First-principles data

formula & symmetry & system & method & remark & density of states within about 0.2 eV of the Fermi level [states/eV per atom] \\
\hline
intermetallic TiVMnFe & P4mm & - & LAK & doubtful: the average over energy may be far from the value at the Fermi level itself, and can even change the other way & 0.199 \\
intermetallic ScAuZn & Cmcm & at the lattice parameters of ScPdZn & r²SCAN+rVV10 & - & 0.389 \\